Simulation summary

PBEsol predicts that neutral Co_Ir in Fe₄IrCoSi₂ [#115] (32-atom simulation cell) has a DOS near EF (about ±0.4 eV) of 0.595 states/eV per atom, an electron spin polarization in an energy window around EF of -7.82 %, a net spin magnetization integrated over the cell of 38.73 μ_B and a largest local magnetic moment (spin contribution) of 2.697 μ_B.